Computed values

VGa₃(100) (space group No. 139), 5.5 Å film by GGA-PBEsol -> γ_surf 1.67 J m-2
InGa₃N₃As(010) (space group No. 8), 7.0 Å film by r²SCAN -> γ_surf 0.51 J m-2
Zr4NiGe (space group I422) by GGA-PBEsol -> density of states N(E) averaged over approximately EF ± 0.2 eV 1.133 states/eV per atom, G_VRH 31.56 GPa, Hill Young's modulus EH 87.32 GPa, elastic stiffness constant C11 180.5 GPa, elastic stiffness constant C12 99.76 GPa, elastic stiffness constant C13 114.4 GPa
Ti₅Nb₂ (space group No. 15) by HSE -> density of states N(E) averaged over approximately EF ± 0.4 eV 0.816 states/eV per atom
ordered Ga₀.₂Al₀.₈N (space group No. 87) by r2SCAN+D4 -> electron band mass 0.47 m_e
TaNbCrFe (space group P4mm), (110) surface, 6.5 Å film by HISS -> calculated energy band gap 0.00 eV
TaMo₃(110) (space group No. 225), 13.4 Å film by GGA-PBEsol (remark: doubtful) -> density of states N(E) averaged over approximately EF ± 0.2 eV 0.679 states/eV per atom
ScCoGa3 (space group Pm-3m), neutral Ga vacancy (14-fold site), 30-atom cell, from the pure elements by HSE (remark: doubtful: it includes the strain energy of another functional's geometry) -> defect formation enthalpy ΔHf 0.96 eV